Computed values

amorphous InGaZnO₄ with an areal OH density of 6.9 groups/nm², reaction O-H* + Si2Cl6 → O-Si(SiCl3)Cl2* + HCl (first ligand exchange; SiCl3 = trichlorosilyl), lateral cell area of 1.16 nm²
functional: HSE06-D3(BJ)//r²SCAN+rVV10
remark: r2SCAN+rVV10 missed its lab check on barriers; a barrierless path may exist; a higher saddle may lie on the way; a lower path may exist; a more strongly bound state lies off this path; one patch of a glass that a learned potential made
activation barrier (from the adsorbed state): 0.79 eV
overall barrier (largest rise from any state to a later one, desorption included): 0.79 eV